DFT results

[HSE06] Bi₂Sn₂Ca (space group R3̄m): formation energy from the elements = -0.29 eV/atom
[r2SCAN] PoSe₃ (space group Im3̄m), +1.5% biaxial strain in the (001) plane: mass per unit volume = 6.995 g/cm3, mean nearest-neighbour (NN) spacing = 2.932 Å, shortest center-to-vertex distance in the Se coordination polyhedron = 2.932 Å, first-shell Se bond distance (max.) = 3.004 Å, lattice strain Δd/d0 of the (001) planes = -0.957 %
[r2SCAN] Hg3Cd2S5 (space group R3m), on the lattice of Hg3Zn2S5: calculated direct band gap = 0.399 eV
[HSE06] Ga₂InSe₄ (space group P4̄2m), -1.2% biaxial strain in the (100) plane: calculated electronic band gap = 0.00 eV